ZnBe3Se4 [Pm] was studied in r2SCAN+rVV10, where its ΔEf equals -0.89 eV atom⁻¹. KZr2S3 [P-3m1] was studied in r²SCAN, where its ΔEf equals -1.76 eV atom⁻¹.